First-principles data

α-cristobalite SiO2(101) surface with 4.9 single silanol groups/nm², reaction O-SiH2(NEt2)* + NH3 → O-SiH(NH2)(NEt2)* + H2 (co-reactant's ligand exchange; following O-H* + SiH2(NEt2)2 → O-SiH2(NEt2)* + HNEt2; the grafted Si is bonded to one O of the surface), A_cell = 1.63 nm² by transition-state theory on HSE06-D3(BJ)//r²SCAN+rVV10 with a ωB97M-V cluster correction (remark: r2SCAN+rVV10 missed its lab check on barriers; a higher saddle may lie on the way) -> log10 of the first-order rate constant in s⁻¹ for barrier crossing from the adsorbed state at 300 °C -1.1, log10 of the first-order rate constant in s⁻¹ for barrier crossing from the adsorbed state at 400 °C 0.8